First-principles data

| Formula | Space group | Theory | Absorption cross section per unit volume of a small sphere in water from 400 to 700 nm [μm²/μm³] | Absorption cross section per unit volume of a small sphere in water from 700 to 1350 nm [μm²/μm³] |
|---|---|---|---|---|
| SrAu₂Sb₂ | P2₁/m, no. 11 | r2SCAN+rVV10 | 14 | 6.9 |